Computed values

copper in Fm-3m, No. 225, interstitial O paired with Mn substituting for Cu, 108-site supercell by DFT (r2SCAN) => Mn-O distance (in the most stable configuration found) 1.90 Å